With r2SCAN+rVV10, we obtain for platinum diselenide (space group No. 166) a shear modulus of 22 GPa and an elastic modulus of 57 GPa.

Calculations on BaO3 (space group No. 41) with r2SCAN yield a shear modulus of 18 GPa and an elastic modulus of 49 GPa.

Calculations on Li2SrGeS4 (space group No. 121) with r2SCAN yield a shear modulus of 26 GPa and an elastic modulus of 64 GPa.

Calculations on Co5Al6 (space group No. 164) with r2SCAN yield a shear modulus of 108 GPa and an elastic modulus of 261 GPa.